amorphous Ga₂O₃ (a-Ga₂O₃), Ga atom (bonded to 4 O at 1.79 to 1.92 Å), quenched, defect-free, sample ID 8
functional: r2SCAN meta-GGA
remark: such values missed their lab check; a learned potential made the glass
⁷¹Ga quadrupolar coupling constant C_Q: 14.8 MHz
asymmetry ηQ of the quadrupole coupling tensor: 0.78

amorphous oxide of Ga and Zn in the atomic ratio 5:1, Ga atom (bonded to 5 O at 1.87 to 1.97 Å), quenched, defect-free, sample ID 6
functional: HSE06 on r2SCAN geometries
remark: such values missed their lab check; a learned potential made the glass
⁷¹Ga quadrupolar coupling constant C_Q: 12.7 MHz

amorphous In-Ga-Zn oxide (In:Ga:Zn = 2:1:3), Ga atom (bonded to 5 O at 1.88 to 2.11 Å), defect-free, quenched sample 3
functional: HSE06 on r2SCAN geometries
remark: such values missed their lab check; a learned potential made the glass
⁷¹Ga quadrupolar coupling constant C_Q: -6.0 MHz

amorphous InGaZnO_x (In/Ga/Zn molar ratio 4/1/1), Ga atom (bonded to 4 O; 3.30 Å from the defect) at interstitial H (charge -1; as a hydroxyl; nearest metals In at 2.6 Å, In at 2.7 Å, In at 2.7 Å, In at 3.0 Å and In at 3.1 Å)
functional: HSE06 on r2SCAN geometries
remark: such values missed their lab check; a learned potential made the glass; it may ionize in a larger cell; metals trap two of the electrons, and in HSE06 such forms are almost never as stable as charge +1
⁷¹Ga quadrupolar coupling constant C_Q: 17.0 MHz